crystal & symmetry & case & theory & remark & result \\
\hline
Nb3SeS3 & P2_1/m & - & r²SCAN & - & weighted surface energy of the Wulff shape 0.80 J/m2; fractional area of the dominant set of symmetry-equivalent faces on the Wulff polyhedron 20 %; flatness of the equilibrium crystal shape 1.02; Wulff shape elongation 1.15; degree of sphericity of the equilibrium crystal habit 0.94; 5 nm particle formation energy -1.113 eV/atom \\
SrPt3Cu2 & P6/mmm & face: (1 0 2) & r²SCAN & - & weighted surface energy of the Wulff shape 1.57 J/m2; fractional area of the dominant set of symmetry-equivalent faces on the Wulff polyhedron 24 %; flatness of the equilibrium crystal shape 1; Wulff shape elongation 1.09; degree of sphericity of the equilibrium crystal habit 0.98; 5 nm particle formation energy -0.378 eV/atom \\
Co5Fe4 & I4/mmm & - & r²SCAN & - & weighted surface energy of the Wulff shape 2.76 J/m2; flatness of the equilibrium crystal shape 1.03; Wulff shape elongation 1; 5 nm particle formation energy 0.050 eV/atom \\
InZr3N2 & P-6m2 & - & r²SCAN & - & weighted surface energy of the Wulff shape 1.57 J/m2; fractional area of the dominant set of symmetry-equivalent faces on the Wulff polyhedron 46.4 %; flatness of the equilibrium crystal shape 1; Wulff shape elongation 1.25; degree of sphericity of the equilibrium crystal habit 0.94; 5 nm particle formation energy -1.201 eV/atom \\
TaTi5C3 & C2/m & - & r²SCAN & - & weighted surface energy of the Wulff shape 2.14 J/m2; flatness of the equilibrium crystal shape 1.24; Wulff shape elongation 1.02; 5 nm particle formation energy -0.457 eV/atom \\
CoFe6Si & R3m & - & r²SCAN & - & weighted surface energy of the Wulff shape 2.49 J/m2; flatness of the equilibrium crystal shape 1; Wulff shape elongation 1.006; degree of sphericity of the equilibrium crystal habit 0.97; 5 nm particle formation energy 0.053 eV/atom \\
Ru3WSi2 & P2_1/m & - & r²SCAN & - & weighted surface energy of the Wulff shape 2.239 J/m2; fractional area of the dominant set of symmetry-equivalent faces on the Wulff polyhedron 33 %; flatness of the equilibrium crystal shape 1.1; Wulff shape elongation 1.05; degree of sphericity of the equilibrium crystal habit 0.92; 5 nm particle formation energy -0.094 eV/atom \\
TiNb4In & Cmmm & - & GGA-PBEsol & - & weighted surface energy of the Wulff shape 2.14 J/m2; fractional area of the dominant set of symmetry-equivalent faces on the Wulff polyhedron 34 %; flatness of the equilibrium crystal shape 1.15; Wulff shape elongation 1.01; degree of sphericity of the equilibrium crystal habit 0.94; 5 nm particle formation energy 0.227 eV/atom \\
Ir2Zr2Mg & I4/mmm & - & r²SCAN & with most of the surface rearranged & weighted surface energy of the Wulff shape 1.64 J/m2; fractional area of the dominant set of symmetry-equivalent faces on the Wulff polyhedron 29 %; flatness of the equilibrium crystal shape 1.01; Wulff shape elongation 1; degree of sphericity of the equilibrium crystal habit 0.97; 5 nm particle formation energy -0.424 eV/atom \\
Ni6NbZr & Pmm2 & - & r²SCAN & - & weighted surface energy of the Wulff shape 2.399 J/m2; fractional area of the dominant set of symmetry-equivalent faces on the Wulff polyhedron 29 %; flatness of the equilibrium crystal shape 1.03; Wulff shape elongation 1.01; degree of sphericity of the equilibrium crystal habit 0.96; 5 nm particle formation energy -0.099 eV/atom \\
ZnCo2Hf2 & P4/mbm & - & r²SCAN & - & weighted surface energy of the Wulff shape 1.965 J/m2; fractional area of the dominant set of symmetry-equivalent faces on the Wulff polyhedron 26 %; flatness of the equilibrium crystal shape 1.01; Wulff shape elongation 1; degree of sphericity of the equilibrium crystal habit 0.97; 5 nm particle formation energy 0.005 eV/atom \\
Ni7Fe5 & P4/mmm & - & r²SCAN & - & weighted surface energy of the Wulff shape 2.45 J/m2; flatness of the equilibrium crystal shape 1.02; Wulff shape elongation 1; degree of sphericity of the equilibrium crystal habit 0.95; 5 nm particle formation energy 0.104 eV/atom \\